{"formula": "CoNiTaZn", "sg": "F-43m, No. 216", "xc": "r²SCAN", "magnetic moment per atom [Bohr magnetons per atom]": 0.50}
{"formula": "CoNi3", "sg": "P63/mmc, No. 194", "xc": "r²SCAN", "magnetic moment per atom [Bohr magnetons per atom]": 1.05, "observed": "Co0.25Ni0.75 (alloy, Fm-3m): saturation moment per atom = 0.89 μB"}
{"formula": "O6RhSr3Yb", "sg": "R-3c, No. 167", "xc": "r²SCAN", "magnetic moment per atom [Bohr magnetons per atom]": 0.00}
{"formula": "EuPtIn", "sg": "Pnma", "xc": "r²SCAN", "magnetic moment per atom [Bohr magnetons per atom]": 0.00}
{"formula": "Ag2O4Rb3", "sg": "Cmcm, No. 63", "xc": "r²SCAN", "magnetic moment per atom [Bohr magnetons per atom]": 0.00}
{"formula": "Rb4Ce3PuS8", "sg": "R-3m", "xc": "r2SCAN+rVV10", "magnetic moment per atom [Bohr magnetons per atom]": 0.50}
{"formula": "V4Cr3Ni", "sg": "Pmmm", "xc": "r²SCAN", "magnetic moment per atom [Bohr magnetons per atom]": 0.05}
{"formula": "CeCl2GeLa", "sg": "P3m1, No. 156", "xc": "r2SCAN+rVV10", "magnetic moment per atom [Bohr magnetons per atom]": 0.00}